Calculated properties

We ran rVV10 on AlAsSiSe (P3m1) (+2% uniaxial strain along [11-20], other dimensions held) and found that its strain energy is 3.298 meV/atom and its uniaxial tensile stress (negative in compression) is 2.078 GPa.